Task: estimate the transition-state theory on RPBE result for a single Nb adatom at an A step (with a square microfacet) of Ni(111) (remark: the same calculation in r2SCAN+rVV10 missed its lab check on barriers; the adatom is metastable, as it's lower once it enters or rearranges the surface).
Answer: terrace diffusion hop rate per path at 25 °C 8.8e+10 s⁻¹